First-principles data

Rb3Po4O12 in Im-3m by anisotropic Eliashberg theory in r2SCAN → superconducting temperature by anisotropic Eliashberg theory in r2SCAN 12.7 K
Sc2Mg3Ti2B12N in R3m by anisotropic Eliashberg theory in r2SCAN → superconducting temperature by anisotropic Eliashberg theory in r2SCAN 40.9 K
W2Tc5Ge2 in I4mm by anisotropic Eliashberg theory in r2SCAN → superconducting temperature by anisotropic Eliashberg theory in r2SCAN 4.4 K
Ti4TaS5 in P-6m2 by anisotropic Eliashberg theory in r2SCAN → superconducting temperature by anisotropic Eliashberg theory in r2SCAN 0.0 K
Pt3Ga7 in Im-3m by anisotropic Eliashberg theory in r2SCAN → superconducting temperature by anisotropic Eliashberg theory in r2SCAN 0.0 K
Ti3C2Se in P-3m1 by anisotropic Eliashberg theory in r2SCAN → superconducting temperature by anisotropic Eliashberg theory in r2SCAN 0.0 K
Mo5GeB2 in I4/mcm by anisotropic Eliashberg theory in r2SCAN → superconducting temperature by anisotropic Eliashberg theory in r2SCAN 8.7 K
Zr3Nb2MoC6 in R3m by anisotropic Eliashberg theory in r2SCAN → superconducting temperature by anisotropic Eliashberg theory in r2SCAN 8.2 K
Ti8CN7 in Fm-3m by anisotropic Eliashberg theory in r2SCAN → superconducting temperature by anisotropic Eliashberg theory in r2SCAN 7.2 K
orthorhombic tungsten phosphide by anisotropic Eliashberg theory in r2SCAN → superconducting temperature by anisotropic Eliashberg theory in r2SCAN 1.3 K [experiment: superconducting temperature = 1.01 K (B31)]
Li3B4C4 in P2/m by anisotropic Eliashberg theory in r2SCAN → superconducting temperature by anisotropic Eliashberg theory in r2SCAN 61.6 K
TmMgGa in P-62m by anisotropic Eliashberg theory in r2SCAN → superconducting temperature by anisotropic Eliashberg theory in r2SCAN 0.0 K